Calculated properties

crystal	symmetry	system	theory	remark	result	measured
InGaZnO₄	R3m, no. 160	ε_biax = +2.4% in the (0001) plane, all other strains zero	SevenNet-l3i5 (machine-learned potential)	without LO-TO splitting	highest phonon wavenumber at q = 0 (without LO–TO splitting) 568 cm-1	-
MoSeTe	-	free-standing 2D crystal	DFT-PBEsol	-	theoretical band-gap energy 1.4 eV	-
Nb₆WC₂P₅	P3m1, no. 156	-	DFT-PBE	doubtful: it includes the strain energy of another functional's geometry	formation enthalpy -0.7 eV/atom	-
Cs₂LiInI₆	P4/mmm, no. 123	-	revPBE+D3(BJ)	-	atomic volume 43 Å³ per atom	-
ZnHg₂STe₂	P3m1, no. 156	-	WC	doubtful: it includes the strain energy of another functional's geometry	formation enthalpy -0.2 eV/atom	-
NbWS4	P-6m2	+4.5% biaxial strain in the (0001) plane	DFT-PBE	-	electronic density of states near the Fermi level (within about 0.2 eV) 0.486 states/eV per atom	-
MoS₂	-	free-standing 2D crystal	PBE0@PBE	-	theoretical band-gap energy 3.0 eV	-
Ge₂Sn	P3m1, no. 156	biaxial ε∥ = -1.5%, (0001) plane	PET-MAD-S 1.6 (machine-learned potential)	-	ΔE vs. the undeformed cell 4.048 meV atom⁻¹; mean biaxial stress (tension positive) -1.628 GPa	-
CuAlTe2	I-42d	-2.4% uniaxial strain along [110]	SevenNet-l3i5 (machine-learned potential)	-	lowest zone-center optical phonon frequency (negative if imaginary) 57.27 cm-1	-
FePS3	-	sheet	WC	-	total magnetic moment per atom 0.6 μ_B/atom	-
wurtzite AlSb	P6₃mc, no. 186	ε_biax = +1% in the (11-20) plane, all other strains zero	GLLB-SC	-	electron band mass 0.17 m₀	unstrained AlSb (F-43m): electron mass 0.3 m_e (mean value)
InGaN₂	P-4m2, no. 115	-	DFT (LDA)	-	hole eff. mass (directional harmonic avg.) 0.168 m₀	-
CoPt3Ni2	P2/m	-	WC	-	electronic density of states near the Fermi level (within about 0.4 eV) 1.317 states/eV per atom; spin polarization ratio near the Fermi energy -38.09 %; largest atomic spin magnetic moment 1.918 Bohr magnetons	-
Ge₂Ga₂Te₅	P-3m1, no. 164	at 2 GPa	rVV10	-	atomic volume 27 Å³ per atom	-
Si₃As₃N	P6₃/m, no. 176	-	DFT-PBEsol	doubtful: the gap is so narrow that the bands may be inverted	hole eff. mass (directional harmonic avg.) 0.282 m₀	-
GaAlN₂	P3m1, no. 156	+1% strain applied along the [11-20] axis	DFT-PBEsol	-	mean transverse strain ε_trans -0.249 %	-
LaFeAl₂O₆	Fm-3m, no. 225	-	RPBE	not the ground state	atomic volume 11 Å³ per atom	-
Ta₆MnCoC₈	C2/m, no. 12	-	DFT-PBEsol	-	atomic volume 10 Å³ per atom	-
RuRhAl₂	Fm-3m, no. 225	-	SCAN	doubtful: it includes the strain energy of another functional's geometry	energy relative to the P2/m phase -10.10 meV atom⁻¹	-
NbSbBr	P3m1, no. 156	biaxial ε∥ = -0.5%, (0001) plane	vdW-DF-cx	-	atomic volume 24 Å³ per atom	-
Mg6N2PSb	P4/mmm	-3.6% uniaxial strain along [110]	DFT-PBEsol	-	mean transverse strain ε_trans 0.699 %	-
ZrS₂	P2₁/c, no. 14	-	DFT-PBEsol	-	atomic volume 20 Å³ per atom	-
W₄S₃Se₅	Cm, no. 8	-	PBE0@PBE	-	theoretical Eg (direct) 2.422 eV	-
SiGe	P3m1	+2% uniaxial strain along [0001], other dimensions held	GW (G₀W₀@PBE)	-	theoretical Eg (direct) 1.441 eV	-